Simulation summary

DD-PBE0 on HSE06 geometries gives the V_Zn–Mg_Zn pair in monoclinic GaInO4Zn in P2/m, #10 (Ga and Zn ordered in rows, charge -1, spin 1/2, about C1 symmetry) (remark: this charge is never the stable one) a net spin on all the Ga atoms of -0.01 electrons, a net spin on all the In atoms of 0.00 electrons, a net spin on all the Mg atoms of 0.00 electrons, a net spin on all the O atoms of 1.01 electrons and a net spin on all the Zn atoms of 0.01 electrons.